- Ba2Pd4GaSn (space group Pnnm): r2SCAN+rVV10 cell volume per atom 24.4 Å³/atom